DFT results

According to r2SCAN+rVV10, an Al atom (in AlCl2; bonded to 2 Cl, and to 2 O of the surface) of reacted AlCl3 (split into AlCl2 (on O) and CH3Cl (with CH3 from the slab, with no bond to the surface)) on α-cristobalite-type SiO₂(101) with a surface OCH₃ concentration of 4.9 × 10¹⁸ m⁻² (at a coverage of 0.61/nm²) (remark: other products may be lower) has a shortest Al–Cl bond of 2.11 Å, a distance from Al to its farthest bonded Cl neighbor of 2.12 Å, a min. Al-O bond length (to surface) of 1.70 Å, a maximum Al–O bond distance to the substrate of 1.95 Å and a height above the topmost non-hydrogen atom of the adsorbate-free surface of -0.2 Å. At the r2SCAN+rVV10 level, an Al atom (bonded to 3 Cl, and to 2 O of the surface) of intact adsorbed AlCl3 on bare a-Al₂O₃ (at a coverage of 0.90/nm²) (remark: one small patch, and a learned potential made the glass; partly dissociated, with a bond stretched by over 18%; a bond of the surface opens) shows a shortest Al–Cl bond of 2.09 Å, a distance from Al to its farthest bonded Cl neighbor of 2.61 Å, a min. Al-O bond length (to surface) of 1.82 Å, a maximum Al–O bond distance to the substrate of 1.86 Å and a height above the topmost non-hydrogen atom of the adsorbate-free surface of 1.2 Å.